Task: estimate the r²SCAN+rVV10 result for zinc manganese tungsten sulfide (Zn2MnWS6) (space group Pc).
Answer: volume 19.8 Å³/atom